Within HSE06 on r2SCAN geometries, an O atom (bonded to 2 In, 1 Ga and 1 Zn at 1.93 to 2.26 Å) in low-density amorphous structure of InGaZnO4 at 5.24 grams per cubic centimetre (defect-free, melt-quenched sample 5) (remark: such values missed their lab check; a learned potential made the glass) is found to have a nuclear quadrupole coupling constant C_Q of ¹⁷O of 2.41 MHz.

An O atom (bonded to 1 Ga and 2 Zn; 2.96 Å from the defect) at an O vacancy (charge 0; the missing O was bonded to 2 Ga and 2 Zn; nearest metals Ga at 1.4 Å, Ga at 1.6 Å, Zn at 2.1 Å, Zn at 2.5 Å and Zn at 3.3 Å) in amorphous 1:3:6 indium-gallium-zinc oxide was studied in HSE06 on r2SCAN geometries (remark: such values missed their lab check; a learned potential made the glass), where its nuclear quadrupole coupling constant C_Q of ¹⁷O equals 4.96 MHz.

An O atom (bonded to 1 In and 2 Zn at 1.92 to 2.05 Å) in non-crystalline In-Zn oxide of metal composition In:Zn = 1:1 (defect-free, melt-quenched sample 2) was studied in LAK on r2SCAN geometries (remark: such values missed their lab check; a learned potential made the glass), where its nuclear quadrupole coupling constant C_Q of ¹⁷O equals 5.40 MHz.

Within r2SCAN with semicore states, an O atom (bonded to 3 In and 1 Ga at 1.82 to 2.52 Å) in amorphous 5:1:6 indium-gallium-zinc oxide (defect-free, melt-quenched sample 1) (remark: such values missed their lab check; a learned potential made the glass) is found to have a nuclear quadrupole coupling constant C_Q of ¹⁷O of -4.08 MHz.

An O atom (bonded to 1 Ga and 2 Zn at 1.80 to 2.00 Å) in amorphous In-Ga-Zn oxide (In:Ga:Zn = 1:3:2) (defect-free, quenched sample 4) was studied in r2SCAN with semicore states (remark: such values missed their lab check; a learned potential made the glass), where its nuclear quadrupole coupling constant C_Q of ¹⁷O equals 5.23 MHz.

Within r2SCAN meta-GGA, an O atom (bonded to 4 Zn; 2.91 Å from the defect) at an O vacancy holding two H (charge +2; as one H on metal and a hydroxyl; the missing O was bonded to 4 Zn; nearest metals Zn at 2.1 Å, Zn at 2.2 Å, Zn at 2.3 Å, Zn at 2.8 Å and Zn at 3.7 Å) in non-crystalline Ga-Zn oxide of metal composition Ga:Zn = 1:5 (remark: such values missed their lab check; a learned potential made the glass) is found to have a nuclear quadrupole coupling constant C_Q of ¹⁷O of 3.24 MHz and an electric field gradient asymmetry parameter of 0.50.

Within LAK on r2SCAN geometries, an O atom (bonded to 1 In and 3 Zn; 3.24 Å from the defect) at an O vacancy holding one H (charge +1; as H on metal; the missing O was bonded to 1 Ga and 2 Zn; nearest metals Ga at 1.8 Å, Zn at 2.0 Å, Zn at 2.3 Å, Zn at 2.9 Å and Zn at 3.2 Å) in amorphous 5:1:3 indium-gallium-zinc oxide (remark: such values missed their lab check; a learned potential made the glass; the sign means little, as η is near 1) is found to have a nuclear quadrupole coupling constant C_Q of ¹⁷O of -4.10 MHz.

An O atom (bonded to 2 Ga and 2 Zn; 2.98 Å from the defect) at interstitial H (charge -1; as H on metal; nearest metals Ga at 1.6 Å, Ga at 2.1 Å, Ga at 2.9 Å, Zn at 3.1 Å and Zn at 3.2 Å) in non-crystalline Ga-Zn oxide of metal composition Ga:Zn = 2:1 was studied in r2SCAN meta-GGA (remark: such values missed their lab check; a learned potential made the glass; usually not the lowest form at this charge; includes a lasting rearrangement of the glass; the sign means little, as η is near 1), where its nuclear quadrupole coupling constant C_Q of ¹⁷O equals 4.26 MHz and its electric field gradient asymmetry parameter equals 0.92.

Within LAK on r2SCAN geometries, an O atom (bonded to 3 In and 1 Zn at 1.92 to 2.24 Å) in amorphous In-Ga-Zn oxide (In:Ga:Zn = 4:1:1) (defect-free, quenched sample 4) (remark: such values missed their lab check; a learned potential made the glass) is found to have a nuclear quadrupole coupling constant C_Q of ¹⁷O of 2.43 MHz.

Within HSE06 on r2SCAN geometries, an O atom (bonded to 2 In, 1 Ga and 1 Zn; 3.41 Å from the defect) at interstitial H (charge -1; as a hydroxyl; nearest metals Zn at 2.5 Å, In at 2.7 Å, In at 2.7 Å, In at 2.9 Å and Ga at 3.1 Å) in amorphous 4:2:3 indium-gallium-zinc oxide (remark: such values missed their lab check; a learned potential made the glass; it may ionize in a larger cell; metals trap two of the electrons, and in HSE06 such forms are almost never as stable as charge +1) is found to have a nuclear quadrupole coupling constant C_Q of ¹⁷O of -3.05 MHz.

An O atom (bonded to 3 In; 3.36 Å from the defect) at interstitial H (charge -1; as H on metal; nearest metals In at 1.9 Å, In at 2.0 Å, In at 3.2 Å, In at 3.4 Å and In at 3.5 Å) in non-crystalline In-Ga oxide of metal composition In:Ga = 3:1 was studied in LAK on r2SCAN geometries (remark: such values missed their lab check; a learned potential made the glass; usually not the lowest form at this charge), where its nuclear quadrupole coupling constant C_Q of ¹⁷O equals 4.69 MHz.

An O atom (bonded to 2 In and 2 Zn; 3.79 Å from the defect) at interstitial H (charge +1; as a hydroxyl; nearest metals In at 2.5 Å, Zn at 2.5 Å, Zn at 2.5 Å, Ga at 2.9 Å and In at 3.2 Å) in amorphous 1:1:2 indium-gallium-zinc oxide was studied in HSE06 on r2SCAN geometries (remark: such values missed their lab check; a learned potential made the glass), where its nuclear quadrupole coupling constant C_Q of ¹⁷O equals 2.49 MHz.

An O atom (bonded to 4 In at 2.10 to 2.30 Å) in amorphous In2O3 (defect-free, quenched sample 1) was studied in r2SCAN with semicore states (remark: such values missed their lab check; a learned potential made the glass), where its nuclear quadrupole coupling constant C_Q of ¹⁷O equals 3.24 MHz.

An O atom (bonded to 1 In and 2 Zn; to 2 In and 1 Zn without the defect; 3.01 Å from the defect) at an O vacancy (charge +2; the missing O was bonded to 1 Ga and 3 Zn; nearest metals Ga at 2.1 Å, Zn at 2.2 Å, Zn at 2.3 Å, Zn at 2.7 Å and Zn at 3.2 Å) in amorphous 2:1:2 indium-gallium-zinc oxide was studied in LAK on r2SCAN geometries (remark: such values missed their lab check; a learned potential made the glass; includes a lasting rearrangement of the glass), where its nuclear quadrupole coupling constant C_Q of ¹⁷O equals 2.36 MHz.

Within r2SCAN meta-GGA, an O atom (bonded to 4 Ga; 2.42 Å from the defect) at interstitial H (charge -1; as H on metal; nearest metals Ga at 1.5 Å, Ga at 2.1 Å, In at 2.8 Å, Ga at 2.8 Å and In at 2.9 Å) in non-crystalline In-Ga oxide of metal composition In:Ga = 1:2 (remark: such values missed their lab check; a learned potential made the glass; usually not the lowest form at this charge) is found to have a nuclear quadrupole coupling constant C_Q of ¹⁷O of 1.98 MHz and an electric field gradient asymmetry parameter of 0.51.

Within HSE06 on r2SCAN geometries, an O atom (bonded to 3 Ga; 2.38 Å from the defect) (the higher in coupling of 2 such) at interstitial H (charge -1; as a hydroxyl; nearest metals Ga at 2.4 Å, Zn at 2.4 Å, Ga at 2.7 Å, Ga at 2.8 Å and Ga at 2.8 Å) in non-crystalline Ga-Zn oxide of metal composition Ga:Zn = 1:1 (remark: such values missed their lab check; a learned potential made the glass; metals trap two of the electrons, and in HSE06 such forms are almost never as stable as charge +1; includes a lasting rearrangement of the glass) is found to have a nuclear quadrupole coupling constant C_Q of ¹⁷O of 5.91 MHz.

An O atom (bonded to 1 In and 2 Ga; 2.83 Å from the defect) at interstitial H (charge -1; as a hydroxyl; nearest metals Ga at 2.4 Å, In at 2.5 Å, Ga at 2.8 Å, Ga at 2.9 Å and In at 3.0 Å) in amorphous In-Ga-Zn oxide (In:Ga:Zn = 1:2:1) was studied in LAK on r2SCAN geometries (remark: such values missed their lab check; a learned potential made the glass; it may ionize in a larger cell; metals trap two of the electrons, and in HSE06 such forms are almost never as stable as charge +1; includes a lasting rearrangement of the glass), where its nuclear quadrupole coupling constant C_Q of ¹⁷O equals 4.87 MHz.

An O atom (bonded to 1 In and 3 Zn at 1.92 to 2.58 Å) in non-crystalline In-Zn oxide of metal composition In:Zn = 1:3 (defect-free, melt-quenched sample 1) was studied in r2SCAN meta-GGA (remark: such values missed their lab check; a learned potential made the glass), where its nuclear quadrupole coupling constant C_Q of ¹⁷O equals 4.00 MHz and its electric field gradient asymmetry parameter equals 0.61.

An O atom (bonded to 1 Ga and 3 Zn at 1.88 to 2.11 Å) in amorphous 2:3:1 indium-gallium-zinc oxide (defect-free, melt-quenched sample 1) was studied in r2SCAN with semicore states (remark: such values missed their lab check; a learned potential made the glass), where its nuclear quadrupole coupling constant C_Q of ¹⁷O equals -2.14 MHz.

An O atom (bonded to 3 Ga; 3.36 Å from the defect) at interstitial H (charge +1; as a hydroxyl; nearest metals Ga at 2.4 Å, Ga at 2.6 Å, Ga at 2.6 Å, Ga at 2.8 Å and Ga at 3.4 Å) in non-crystalline Ga-Zn oxide of metal composition Ga:Zn = 5:1 was studied in LAK on r2SCAN geometries (remark: such values missed their lab check; a learned potential made the glass; includes a lasting rearrangement of the glass), where its nuclear quadrupole coupling constant C_Q of ¹⁷O equals 4.52 MHz.

Within LAK on r2SCAN geometries, an O atom (bonded to 4 Zn; 2.73 Å from the defect) at an O vacancy holding one H (charge +1; as H on metal; the missing O was bonded to 4 Zn; nearest metals Zn at 1.9 Å, Zn at 2.1 Å, Zn at 2.4 Å, Zn at 2.8 Å and Zn at 2.9 Å) in amorphous 1:1:4 indium-gallium-zinc oxide (remark: such values missed their lab check; a learned potential made the glass) is found to have a nuclear quadrupole coupling constant C_Q of ¹⁷O of -3.29 MHz.

An O atom (bonded to 3 Ga at 1.86 to 1.89 Å) in amorphous 2:2:1 indium-gallium-zinc oxide (defect-free, melt-quenched sample 4) was studied in HSE06 on r2SCAN geometries (remark: such values missed their lab check; a learned potential made the glass), where its nuclear quadrupole coupling constant C_Q of ¹⁷O equals 4.35 MHz.

An O atom (bonded to 1 Ga and 3 Zn; 3.19 Å from the defect) at an O vacancy holding one H (charge -1; as H on metal; the missing O was bonded to 2 Ga and 1 Zn; nearest metals Zn at 1.6 Å, Ga at 1.8 Å, Zn at 3.0 Å, Ga at 3.2 Å and Zn at 3.3 Å) in non-crystalline Ga-Zn oxide of metal composition Ga:Zn = 1:2 was studied in HSE06 on r2SCAN geometries (remark: such values missed their lab check; a learned potential made the glass; metals trap two of the electrons, and in HSE06 such forms are almost never as stable as charge +1), where its nuclear quadrupole coupling constant C_Q of ¹⁷O equals 3.20 MHz.

Within r2SCAN meta-GGA, an O atom (bonded to 3 In and 1 Zn; 3.26 Å from the defect) at an O vacancy (charge +2; the missing O was bonded to 3 In and 1 Zn; nearest metals In at 2.3 Å, Zn at 2.5 Å, In at 2.7 Å, In at 3.2 Å and In at 3.3 Å) in amorphous In-Zn oxide (In:Zn = 1:2) (remark: such values missed their lab check; a learned potential made the glass) is found to have a nuclear quadrupole coupling constant C_Q of ¹⁷O of 1.91 MHz and an electric field gradient asymmetry parameter of 0.58.

An O atom (bonded to 3 Ga; 3.71 Å from the defect) at interstitial H (charge -1; as a hydroxyl; nearest metals Ga at 2.5 Å, Ga at 2.5 Å, Ga at 2.6 Å, Ga at 2.7 Å and Ga at 2.7 Å) in Ga2O3 with an amorphous structure was studied in LAK on r2SCAN geometries (remark: such values missed their lab check; a learned potential made the glass; metals trap two of the electrons, and in HSE06 such forms are almost never as stable as charge +1; includes a lasting rearrangement of the glass), where its nuclear quadrupole coupling constant C_Q of ¹⁷O equals 5.79 MHz.

Within LAK on r2SCAN geometries, an O atom (bonded to 4 In; 3.26 Å from the defect) at interstitial H (charge -1; as a hydroxyl; nearest metals Zn at 2.4 Å, Zn at 2.5 Å, In at 2.7 Å, In at 2.7 Å and In at 3.5 Å) in amorphous In-Zn oxide (In:Zn = 5:1) (remark: such values missed their lab check; a learned potential made the glass; it may ionize in a larger cell; metals trap two of the electrons, and in HSE06 such forms are almost never as stable as charge +1; includes a lasting rearrangement of the glass) is found to have a nuclear quadrupole coupling constant C_Q of ¹⁷O of -2.71 MHz.

Within r2SCAN with semicore states, an O atom (bonded to 3 In and 1 Zn at 1.95 to 2.55 Å) in non-crystalline In-Zn oxide of metal composition In:Zn = 2:1 (defect-free, melt-quenched sample 2) (remark: such values missed their lab check; a learned potential made the glass) is found to have a nuclear quadrupole coupling constant C_Q of ¹⁷O of 2.50 MHz.

An O atom (bonded to 3 In at 2.03 to 2.12 Å) in non-crystalline In-Ga oxide of metal composition In:Ga = 2:1 (defect-free, melt-quenched sample 1) was studied in LAK on r2SCAN geometries (remark: such values missed their lab check; a learned potential made the glass), where its nuclear quadrupole coupling constant C_Q of ¹⁷O equals 4.69 MHz.

An O atom (bonded to 1 In, 1 Ga and 1 Zn; 2.07 Å from the defect) at interstitial H (charge +1; as a hydroxyl; nearest metals In at 2.6 Å, In at 2.8 Å, Ga at 2.8 Å, In at 2.9 Å and Ga at 3.1 Å) in amorphous 2:1:1 indium-gallium-zinc oxide was studied in LAK on r2SCAN geometries (remark: such values missed their lab check; a learned potential made the glass), where its nuclear quadrupole coupling constant C_Q of ¹⁷O equals 2.99 MHz.

An O atom (bonded to 3 In and 1 Zn; 2.79 Å from the defect) at an O vacancy (charge 0; the missing O was bonded to 3 In and 1 Ga; nearest metals Ga at 1.6 Å, In at 1.8 Å, In at 2.4 Å, In at 2.7 Å and In at 3.4 Å) in amorphous 3:1:1 indium-gallium-zinc oxide was studied in HSE06 on r2SCAN geometries (remark: such values missed their lab check; a learned potential made the glass), where its nuclear quadrupole coupling constant C_Q of ¹⁷O equals -3.94 MHz.

An O atom (bonded to 2 In and 1 Zn; 3.09 Å from the defect) at an O vacancy (charge +2; the missing O was bonded to 2 In and 1 Zn; nearest metals Zn at 2.1 Å, In at 2.2 Å, In at 2.3 Å, In at 3.3 Å and Zn at 3.5 Å) in amorphous 2:1:3 indium-gallium-zinc oxide was studied in HSE06 on r2SCAN geometries (remark: such values missed their lab check; a learned potential made the glass), where its nuclear quadrupole coupling constant C_Q of ¹⁷O equals 5.61 MHz.

Within LAK on r2SCAN geometries, an O atom (neighbours Ga at 1.98 Å (which has 5 O), In at 2.18 Å (6 O), In at 2.24 Å (6 O), In at 2.45 Å (4 O); 3.63 Å from the defect) at an O vacancy holding one H (charge -1; as H on metal; the missing O was bonded to 3 In; nearest metals In at 1.7 Å, In at 1.9 Å, In at 2.4 Å, Ga at 3.4 Å and In at 3.4 Å) in amorphous In-Ga oxide (In:Ga = 1:1) (remark: such values missed their lab check; a learned potential made the glass; metals trap two of the electrons, and in HSE06 such forms are almost never as stable as charge +1) is found to have a nuclear quadrupole coupling constant C_Q of ¹⁷O of 2.09 MHz and an electric field gradient asymmetry parameter of 0.23.